Q: What does r2SCAN give for FeCr3O8 (space group Cmmm)?
A: The max. atomic moment is 1.89 μB, the Js is 0.42 T, the abs(P(EF)) is 100 % and the energy by which FM order is favored over the best competing order is -83 meV per magnetic atom.

Q: What does r2SCAN give for Cr2GaGe (space group Cmcm)?
A: The max. atomic moment is 2.43 μB, the Js is 0.00 T, the abs(P(EF)) is 0.00 % and the energy by which FM order is favored over the best competing order is -249 meV per magnetic atom.